Calculated properties

Task: estimate the DFT-HSE06 result for a Ga vacancy near the interface of Al2O3 on As-terminated In0.5Ga0.5As(001) (5.4 Å into the In0.5Ga0.5As from interface 1, the upper As-terminated (001) face of In0.5Ga0.5As against Al2O3) (remark: one site in one model; shallow levels aren't counted; the defect moves or rebonds away from this site).
Answer: stable charge state for EF from EV to EC in In₀.₅Ga₀.₅As 1 e